{"formula": "Na4Pt3", "sg": "P4/mmm", "xc": "r2SCAN", "V/N [A^3/atom]": 19.9}